RbTe4 (P21/c)
functional: r2SCAN+rVV10
net magnetization: 0.00 μB per atom

TeBr2 (P1)
functional: rev-vdW-DF2
net magnetization: 0.00 μB per atom

AuSiP (R3m)
functional: DFT (r2SCAN)
net magnetization: 0.00 μB per atom

YN (P63/mmc)
functional: r2SCAN+rVV10
net magnetization: 0.00 μB per atom